{"compound": "monoclinic ZrO2", "space_group": "P21/c", "system": "C on O's site next to Ga on Zr's site, charge +2, at a 3-fold site of O, C1 symmetry", "method": "HSE06 at r2SCAN's lattice", "average distance between the defect C atom and 2 neighboring O atoms [Å]": 1.331}